{"compound": "clean W(110)", "system": "reaction C8H17S* + H2O → OctSH + OH* at a full inhibitor layer of 1-octanethiol (bound by OctSH → C8H17S* + ½ H2; 6.1 per nm²), 1.48 nm² supercell", "method": "RPBE//r²SCAN+rVV10", "remark": "r2SCAN+rVV10 missed its lab check on layers' densities and losses; a higher saddle may lie on the way; other bonds change too", "largest step barrier relative to a minimum on the path [eV]": 0.76}